First-principles data

[r2SCAN+rVV10] tetragonal (P42/nmc) Hf0.5Zr0.5O2 with Ta on 3.12% of the cation sites and N on 1.56% of the anion sites, stress-free, one quasi-random Zr16Hf15TaO63N cell (remark: this method missed its lab check): energy relative to the polar Pca21 phase = 53.1 meV per formula unit
[DFT (r2SCAN)] Be:HfO2 in the antipolar Pbca phase, 3.12 cation% Be, with compensating V_O on 1.56% of O sites, stress-free, one quasi-random Hf31BeO63 cell (remark: not checked against measurements): energy relative to the polar Pca21 phase = -7.9 meV per formula unit
[DFT (LDA)] Y,F-codoped t-HfO2 (P42/nmc) with 6.25% Y on the cation sublattice and 3.12% F on the anion sublattice, stress-free, one quasi-random Hf30Y2O62F2 cell (remark: the same calculation in r2SCAN+rVV10 missed its lab check; the tetragonal cell is distorted, and is tetragonal only on average): energy relative to the polar Pca21 phase = 57.4 meV per formula unit
[r2SCAN+rVV10] t-phase Hf0.5Zr0.5O2 (P42/nmc) with 18.8% Ga (cation-site basis) and 4.69% compensating O vacancies (O-site basis), stress-free, one quasi-random Hf13Zr13Ga6O61 cell (remark: this method missed its lab check; the tetragonal cell is distorted, and is tetragonal only on average): energy relative to the polar Pca21 phase = -57.2 meV per formula unit
[r2SCAN+rVV10] monoclinic (P21/c) ZrO2 with Bi on 18.8% of the cation sites and compensating vacancies on 4.69% of the O sites, stress-free, one quasi-random Zr26Bi6O61 cell (remark: not checked against measurements; a more distorted form of the stress-free polar phase is lower): energy relative to the polar Pca21 phase = 16.2 meV per formula unit
[DFT (LDA)] Ce-doped monoclinic Hf0.5Zr0.5O2 (P21/c) with 3.12% of cation sites substituted, stress-free, one quasi-random Zr16Hf15CeO64 cell (remark: not checked against measurements): energy relative to the polar Pca21 phase = -36.7 meV per formula unit
[DFT (PBEsol)] monoclinic (P21/c) Hf0.5Zr0.5O2 with N on 9.38% of the anion sites and compensating vacancies on 4.69% of the O sites, stress-free, one quasi-random Hf16Zr16O55N6 cell (remark: not checked against measurements; a more distorted form of the stress-free polar phase is lower): energy relative to the polar Pca21 phase = -71.0 meV per formula unit
[DFT (r2SCAN)] tetragonal (P42/nmc) HfO2 with Ce on 6.25% of the cation sites, with the dopants filling adjacent cation planes in turn, normal to the polar phase's b axis, stress-free, Hf30Ce2O64 cell (remark: the same calculation in r2SCAN+rVV10 missed its lab check): energy relative to the polar Pca21 phase = 71.8 meV per formula unit
[r2SCAN+rVV10] non-polar orthorhombic (Pbcn) HfO2 with La on 3.12% of the cation sites, Sc on 3.12% of the cation sites and compensating vacancies on 1.56% of the O sites, stress-free, one quasi-random Hf30LaScO63 cell (remark: not checked against measurements): energy relative to the polar Pca21 phase = 74.4 meV per formula unit
[r2SCAN+rVV10] tetragonal (P42/nmc) ZrO2 co-doped with 6.25 at.% Lu and 6.25 at.% Ta (cation basis), stress-free, one quasi-random Zr28Lu2Ta2O64 cell (remark: this method missed its lab check): energy relative to the polar Pca21 phase = 24.0 meV per formula unit
[HSE06 on r2SCAN+rVV10 geometries] Pbcn-phase Hf0.5Zr0.5O2 with Gd and Ta substituting 6.25% and 6.25% of the cations, respectively, stress-free, one quasi-random Hf14Zr14Gd2Ta2O64 cell (remark: not checked against measurements): energy relative to the polar Pca21 phase = 15.3 meV per formula unit
[DFT (r2SCAN)] oxygen-deficient antipolar Pbca Hf0.5Zr0.5O2 with cation fractions of 6.25% La and 3.12% Si compensated by vacancies at 1.56% of the oxygen positions, stress-free, one quasi-random Zr15Hf14La2SiO63 cell (remark: not checked against measurements): energy relative to the polar Pca21 phase = 3.6 meV per formula unit
[DFT (PBEsol)] antipolar orthorhombic Pbca HfO2 with cation fractions of 12.5% aluminum and 12.5% tantalum, stress-free, one quasi-random Hf24Al4Ta4O64 cell (remark: not checked against measurements): energy relative to the polar Pca21 phase = 14.3 meV per formula unit
[DFT (PBEsol)] oxygen-deficient antipolar Pbca Hf0.5Zr0.5O2 with cation fractions of 6.25% Al and 3.12% Si compensated by vacancies at 1.56% of the oxygen positions, stress-free, one quasi-random Zr15Hf14Al2SiO63 cell (remark: not checked against measurements; the polar phase is strongly distorted): energy relative to the polar Pca21 phase = 12.8 meV per formula unit
[HSE06 on r2SCAN+rVV10 geometries] t-phase HfO2 (P42/nmc) with 12.5% Fe (cation-site basis) and 3.12% compensating O vacancies (O-site basis), stress-free, one quasi-random Hf28Fe4O62 cell (remark: the same calculation in r2SCAN+rVV10 missed its lab check; the tetragonal cell is distorted, and is tetragonal only on average): energy relative to the polar Pca21 phase = -11.6 meV per formula unit
[DFT (PBEsol)] non-polar Pbcn phase of HfO2 with 6.25% of the cations replaced by Cd and 3.12% of the O sites vacant for charge compensation, stress-free, one quasi-random Hf30Cd2O62 cell (remark: not checked against measurements): energy relative to the polar Pca21 phase = 106.1 meV per formula unit
[DFT (PBEsol)] tetragonal ZrO2 (P42/nmc) whose cation sites are 12.5% Al and 6.25% Ti and whose O sites are 3.12% vacant for charge compensation, stress-free, one quasi-random Zr26Al4Ti2O62 cell (remark: the same calculation in r2SCAN+rVV10 missed its lab check): energy relative to the polar Pca21 phase = -47.3 meV per formula unit
[DFT (PBEsol)] antipolar Pbca phase of Hf0.5Zr0.5O2 with 12.5% cation-site V and 6.25% anion-site N substitution, stress-free, one quasi-random Hf14Zr14V4O60N4 cell (remark: not checked against measurements): energy relative to the polar Pca21 phase = 17.2 meV per formula unit
[HSE06 on r2SCAN+rVV10 geometries] Nb,N-codoped t-HfO2 (P42/nmc) with 6.25% Nb on the cation sublattice and 3.12% N on the anion sublattice, stress-free, one quasi-random Hf30Nb2O62N2 cell (remark: the same calculation in r2SCAN+rVV10 missed its lab check): energy relative to the polar Pca21 phase = 63.6 meV per formula unit
[DFT (r2SCAN)] antipolar Pbca phase of HfO2 with 75% of the cations replaced by Zr, layer by layer, in adjacent cation planes normal to the b axis of the ferroelectric phase, stress-free, Zr24Hf8O64 cell (remark: not checked against measurements): energy relative to the polar Pca21 phase = -11.5 meV per formula unit
[DFT (PBEsol)] Hf0.5Zr0.5O2 with the monoclinic P21/c structure, Sb acceptors on 6.25% of the cation sublattice, O-site vacancies (1.56%) providing charge compensation, stress-free, one quasi-random Hf15Zr15Sb2O63 cell (remark: not checked against measurements): energy relative to the polar Pca21 phase = -39.3 meV per formula unit
[DFT (r2SCAN)] oxygen-deficient antipolar Pbca Hf0.5Zr0.5O2 with cation fractions of 6.25% Gd and 3.12% Ti compensated by vacancies at 1.56% of the oxygen positions, stress-free, one quasi-random Zr15Hf14Gd2TiO63 cell (remark: not checked against measurements): energy relative to the polar Pca21 phase = -6.8 meV per formula unit
[HSE06 on r2SCAN+rVV10 geometries] non-polar Pbcn phase of Hf0.5Zr0.5O2 with 3.12% of the cations replaced by Be and 1.56% of the O sites vacant for charge compensation, stress-free, one quasi-random Zr16Hf15BeO63 cell (remark: not checked against measurements): energy relative to the polar Pca21 phase = 30.5 meV per formula unit
[DFT (r2SCAN)] monoclinic (P21/c) HfO2 with Lu on 3.12% of the cation sites and Nb on 3.12% of the cation sites, stress-free, one quasi-random Hf30LuNbO64 cell (remark: not checked against measurements): energy relative to the polar Pca21 phase = -59.2 meV per formula unit
[r2SCAN+rVV10] antipolar orthorhombic (Pbca) Hf0.75Zr0.25O2 with uncompensated vacancies on 1.56% of the O sites, stress-free, one quasi-random Hf24Zr8O63 cell (remark: not checked against measurements): energy relative to the polar Pca21 phase = -18.4 meV per formula unit
[DFT (r2SCAN)] Y-doped monoclinic HfO2 (P21/c) with 6.25% of cation sites doped, charge-compensating O vacancies on 1.56% of O sites and uncompensated O vacancies on a further 3.12%, stress-free, one quasi-random Hf30Y2O61 cell (remark: not checked against measurements; an electronic state is unsure): energy relative to the polar Pca21 phase = -39.3 meV per formula unit
[DFT (r2SCAN)] t-phase ZrO2 (P42/nmc) with 6.25% Yb (cation-site basis) and 1.56% compensating O vacancies (O-site basis), stress-free, one quasi-random Zr30Yb2O63 cell (remark: the same calculation in r2SCAN+rVV10 missed its lab check): energy relative to the polar Pca21 phase = 5.9 meV per formula unit
[HSE06 on r2SCAN+rVV10 geometries] t-phase Hf0.5Zr0.5O2 (P42/nmc) with 12.5% Yb (cation-site basis) and 3.12% compensating O vacancies (O-site basis), stress-free, one quasi-random Hf14Zr14Yb4O62 cell (remark: the same calculation in r2SCAN+rVV10 missed its lab check): energy relative to the polar Pca21 phase = -10.2 meV per formula unit
[DFT (r2SCAN)] tetragonal (P42/nmc) ZrO2 co-doped with 3.12 at.% Ca and 3.12 at.% Mo (cation basis), stress-free, one quasi-random Zr30CaMoO64 cell (remark: the same calculation in r2SCAN+rVV10 missed its lab check): energy relative to the polar Pca21 phase = 5.6 meV per formula unit
[r2SCAN+rVV10] tetragonal (P42/nmc) Hf0.5Zr0.5O2 with Er on 6.25% of the cation sites and compensating vacancies on 1.56% of the O sites, stress-free, one quasi-random Hf15Zr15Er2O63 cell (remark: this method missed its lab check): energy relative to the polar Pca21 phase = 19.8 meV per formula unit
[DFT (PBEsol)] non-polar orthorhombic (Pbcn) HfO2 with Zr on 25% of the cation sites, with the dopants filling adjacent cation planes in turn, normal to the polar phase's a axis, stress-free, Hf24Zr8O64 cell (remark: not checked against measurements): energy relative to the polar Pca21 phase = 74.6 meV per formula unit
[DFT (PBEsol)] monoclinic P21/c ZrO2 with 6.25% Ge substitution on the cation sublattice and 3.12% uncompensated vacancies on the O sublattice, stress-free, one quasi-random Zr30Ge2O62 cell (remark: not checked against measurements): energy relative to the polar Pca21 phase = -35.6 meV per formula unit